Simulation summary

With optB86b-vdW, we obtain for a film, in (100) orientation, of MgPt2In (~8 Å thick ({110} of the parent tetragonal lattice)) (remark: doubtful) a N(E) within ~0.2 eV of EF of 0.442 states/eV per atom.
Calculations on a Ti4Ru(10-10) slab [R-3m] (5.1 Å slab) with HSE06 yield a N(E) within ~0.2 eV of EF of 0.654 states/eV per atom.
Calculations on the (100) surface of Ca2Bi3 [C2/m] (12.0 Å film) with r²SCAN yield a N(E) within ~0.2 eV of EF of 0.500 states/eV per atom.
Calculations on the (110) surface of IrRhAl2 [Fm-3m] (4.2 Å film) with r²SCAN+SOC yield a N(E) within ~0.2 eV of EF of 0.626 states/eV per atom.
With TASK, we obtain for a film, in (100) orientation, of ordered W0.5Mo0.5 (thickness ≈ 8 Å, Ru substituted for the outermost Mo) a N(E) within ~0.2 eV of EF of 0.859 states/eV per atom.
With r²SCAN, we obtain for a Ga3NAsSb(010) slab [Imm2] (3.9 Å slab) (remark: doubtful: the k-points may have missed a band edge, or a crossing of bands) a N(E) within ~0.2 eV of EF of 0.101 states/eV per atom.
Calculations on the (11-20) surface of BaGeAs [P-6m2] (4.6 Å film) with optB88-vdW yield a N(E) within ~0.2 eV of EF of 0.463 states/eV per atom.
Calculations on MnRuNiGa [F-43m] with HSE06 yield a N(E) within ~0.2 eV of EF of 0.321 states/eV per atom, a spin polarisation in the vicinity of the Fermi level of 40.06 % and a largest local spin magnetic moment μ_spin of 3.924 μB.
With PBEsol, we obtain for IrCo2AgAl4 [R-3m] a N(E) within ~0.2 eV of EF of 0.647 states/eV per atom, an arithmetic mean of the Voigt and Reuss shear moduli of 32.56 GPa, a VRH-averaged elastic modulus E of 92.05 GPa, an elastic stiffness constant C11 of 291.0 GPa, an elastic stiffness constant C12 of 143.5 GPa and an elastic stiffness constant C13 of 109.4 GPa.
With PBEsol, we obtain for FeCo2Ni4 [R3m] a N(E) within ~0.2 eV of EF of 1.068 states/eV per atom, a spin polarisation in the vicinity of the Fermi level of -65.64 % and a largest local spin magnetic moment μ_spin of 2.443 μB.
With PBEsol, we obtain for RuIr2Co2 [P-3m1] a N(E) within ~0.2 eV of EF of 0.933 states/eV per atom, a spin polarisation in the vicinity of the Fermi level of -11.57 % and a largest local spin magnetic moment μ_spin of 1.620 μB.
Calculations on a film, in (010) orientation, of BaSr2Ga2Si2 (roughly 12 angstroms thick, using the ordered phase's crystallographic axes, outermost barium atoms replaced by calcium) with r²SCAN yield a N(E) within ~0.2 eV of EF of 0.439 states/eV per atom.